crystal; symmetry; method; electronic DOS in a window of about ±0.4 eV centered on the Fermi energy [states/eV per atom]
ZrHfCS; R3m; r2SCAN; 0.165
Al4Ga3ZnBa2; P-4m2; optPBE-vdW; 0.303